Computed values

With HSE06+D3, we obtain for Cd$_2$H$_2$O$_3$ (P-3m1) a unit cell dimension a of 3.419 Å, a unit cell dimension c of 7.704 Å, a ρ of 5.852 g/cc, a ⟨d$_{NN}$⟩ of 1.543 Å and an avg. interlayer spacing of 7.704 Å.